With PET-MAD-S 1.6 (machine-learned potential), we obtain for Ga₆P₂AsSb₃ [P3m1, no. 156] (+1% (0001) biaxial strain) a strain-induced change in total energy of 1.984 meV/atom and a mean biaxial stress (tension positive) of 1.262 GPa.

With r²SCAN, we obtain for Sn₇S₆Se [R3̄, no. 148] (+2.25% biaxial (112̄0) strain at constant perpendicular cell length) a strain-induced change in total energy of 7.686 meV/atom and a mean biaxial stress (tension positive) of 1.826 GPa.

Calculations on BaSr2Ti3O9 [P-3m1] (+1.6% uniaxial strain along [11-20]) with SevenNet-0 (machine-learned potential) yield a strain-induced change in total energy of 2.444 meV/atom and a stress along the uniaxial loading direction (positive for tension) of 3.888 GPa.

Calculations on Ba2UP2O10 [C2/m] (+1.5% biaxial strain in the (100) plane) with PET-MAD-S 1.6 (machine-learned potential) yield a strain-induced change in total energy of 1.853 meV/atom and a mean biaxial stress (tension positive) of 1.233 GPa.

With PET-OMAD-S (machine-learned potential), we obtain for Mg₂Sc₂Pt₃ [R3̄m, no. 166] (-1.5% (0001) biaxial strain) a strain-induced change in total energy of 5.330 meV/atom and a mean biaxial stress (tension positive) of -3.116 GPa.

Calculations on rhombohedral perovskite LaAlO₃ (shear strain of +1.2% between the [11̄00] and [112̄0] directions) with CHGNet 0.3.0 (machine-learned potential) yield a strain-induced change in total energy of 0.412 meV/atom and a τ of 0.828 GPa.

Calculations on Y₄Si₅Ge [C2/m, no. 12] (+1% uniaxial deformation along [001]) with MACE-MPA-0 (machine-learned potential) yield a strain-induced change in total energy of 0.707 meV/atom and a stress along the uniaxial loading direction (positive for tension) of 1.103 GPa.

With PET-MAD-S 1.6 (machine-learned potential), we obtain for ilmenite-type ZnGeO₃ [R3̄, no. 148] (-2.25% (112̄0) biaxial strain) a strain-induced change in total energy of 11.16 meV/atom and a mean biaxial stress (tension positive) of -8.327 GPa.

With SevenNet-0 (machine-learned potential), we obtain for Sc₂OS₂ [P4/nmm, no. 129] (+3.6% biaxial (001) strain at constant perpendicular cell length) a strain-induced change in total energy of 30.77 meV/atom and a mean biaxial stress (tension positive) of 7.202 GPa.

With PET-OMat-S (machine-learned potential), we obtain for gamma′-Ni₃Al (-1% (001) biaxial strain) a strain-induced change in total energy of 1.511 meV/atom and a mean biaxial stress (tension positive) of -2.222 GPa.

Calculations on CoNi₅ [P6̄2m, no. 189] (-1% (0001) biaxial strain) with CHGNet 0.3.0 (machine-learned potential) yield a strain-induced change in total energy of 2.396 meV/atom and a mean biaxial stress (tension positive) of -3.771 GPa.

With MACE-MPA-0 (machine-learned potential), we obtain for Hf3Ta4TiSi4 [Amm2] (-1% biaxial strain in the (001) plane) a strain-induced change in total energy of 3.503 meV/atom and a mean biaxial stress (tension positive) of -3.359 GPa.

With PET-OMat-S (machine-learned potential), we obtain for A-type Y₂O₃ [P3̄m1, no. 164] (-2.4% uniaxial deformation along [11̄00]) a strain-induced change in total energy of 1.777 meV/atom and a stress along the uniaxial loading direction (positive for tension) of -1.894 GPa.

With PET-OMat-S+D3(BJ) (machine-learned potential), we obtain for Mo₂SSe₃ [P3m1, no. 156] (+3% biaxial (0001) strain at constant perpendicular cell length) a strain-induced change in total energy of 23.89 meV/atom and a mean biaxial stress (tension positive) of 6.328 GPa.

With GFN1-xTB (tight binding), we obtain for Ti₃MoN₄ [R3̄m, no. 166] (+3% (0001) biaxial strain) a strain-induced change in total energy of 14.35 meV/atom and a mean biaxial stress (tension positive) of 4.627 GPa.

Calculations on TaWS₂Te₂ [P3m1, no. 156] (-3.6% biaxial (0001) strain at constant perpendicular cell length) with rev-vdW-DF2 yield a strain-induced change in total energy of 28.93 meV/atom and a mean biaxial stress (tension positive) of -6.270 GPa.

Calculations on Cu2HfTe3 [C2/m] (-3.6% uniaxial strain along [100]) with GGA-PBEsol yield a strain-induced change in total energy of 8.522 meV/atom and a stress along the uniaxial loading direction (positive for tension) of -3.209 GPa.

With MACE-MPA-0 (machine-learned potential), we obtain for Ti3NbAl8 [Cm] (+2% uniaxial strain along [010]) a strain-induced change in total energy of 2.291 meV/atom and a stress along the uniaxial loading direction (positive for tension) of 2.318 GPa.

With SevenNet-0 (machine-learned potential), we obtain for Y₂Pt₄ZnGa₃ [P4̄m2, no. 115] (-2.4% uniaxial deformation along [110]) a strain-induced change in total energy of 2.541 meV/atom and a stress along the uniaxial loading direction (positive for tension) of -1.943 GPa.

Calculations on stannite Cu₂CdSnS₄ [I4̄2m, no. 121] (+1% strain along the [100] axis, no transverse cell relaxation) with MS0 yield a strain-induced change in total energy of 0.107 meV/atom and a stress along the uniaxial loading direction (positive for tension) of 1.006 GPa.

Calculations on MoZn [I4/mmm, no. 139] (+2% (100) biaxial strain) with PET-OMAD-S (machine-learned potential) yield a strain-induced change in total energy of 10.43 meV/atom and a mean biaxial stress (tension positive) of 5.498 GPa.

Calculations on La₆AgAuO₁₂ [C2/m, no. 12] (-1.5% (001) biaxial strain) with r²SCAN yield a strain-induced change in total energy of 5.959 meV/atom and a mean biaxial stress (tension positive) of -3.989 GPa.

Calculations on B20 CoSi (+2% strain along the [111] axis, no transverse cell relaxation) with GFN1-xTB (tight binding) yield a strain-induced change in total energy of 3.865 meV/atom and a stress along the uniaxial loading direction (positive for tension) of 5.165 GPa.

Calculations on 21R-SiC (-1% uniaxial deformation along [11̄00]) with PET-MAD-S 1.6 (machine-learned potential) yield a strain-induced change in total energy of 1.380 meV/atom and a stress along the uniaxial loading direction (positive for tension) of -4.289 GPa.

With MEAM (force field), we obtain for L12 PdCu₃ (-1% uniaxial deformation along [111]) a strain-induced change in total energy of 0.778 meV/atom and a stress along the uniaxial loading direction (positive for tension) of -2.059 GPa.

With GGA-PBEsol, we obtain for ScTaO₄ [Cmmm, no. 65] (-2% uniaxial deformation along [010]) a strain-induced change in total energy of 4.789 meV/atom and a stress along the uniaxial loading direction (positive for tension) of -6.282 GPa.

With MACE-MPA-0 (machine-learned potential), we obtain for Zr₃NO [R3̄, no. 148] (shear strain of +2.25% between the [11̄00] and [0001] directions) a strain-induced change in total energy of 1.957 meV/atom and a τ of 1.879 GPa.

Calculations on Rb₂KAu₃Bi₂ [R3̄m, no. 166] (shear strain of +1.5% between the [0001] and [112̄0] directions) with r²SCAN yield a strain-induced change in total energy of 0.181 meV/atom and a τ of 0.117 GPa.

Calculations on Y2Cu2In [P4/mbm] (+2.4% uniaxial strain along [110]) with PET-MAD-S 1.6 (machine-learned potential) yield a strain-induced change in total energy of 2.670 meV/atom and a stress along the uniaxial loading direction (positive for tension) of 1.719 GPa.

Calculations on In2GaAlN4 [Imm2] (+2% biaxial strain in the (001) plane, other dimensions held) with GFN1-xTB (tight binding) yield a strain-induced change in total energy of 5.958 meV/atom and a mean biaxial stress (tension positive) of 3.019 GPa.

With GFN1-xTB (tight binding), we obtain for Ti₆O [P3̄1c, no. 163] (-2% (0001) biaxial strain) a strain-induced change in total energy of 9.678 meV/atom and a mean biaxial stress (tension positive) of -5.708 GPa.

With SevenNet-0 (machine-learned potential), we obtain for Ti₂Ta₂Nb₂C₃ [C2/m, no. 12] (+1.5% biaxial (001) strain at constant perpendicular cell length) a strain-induced change in total energy of 8.466 meV/atom and a mean biaxial stress (tension positive) of 6.243 GPa.